the reaction Ru(EtCp)(dmpd)* → Ru(CH3C(CH)CHC(CH2)CH3)(EtCp)* + H* on Ru(0001) precovered with 3.8 NH per nm² (1.59 nm² cell, dmpd: 2,4-dimethylpentadienyl) was studied in RPBE//rev-vdW-DF2, where its energy of the transition state less that on the clean surface, both relative to the gas equals 0.97 eV.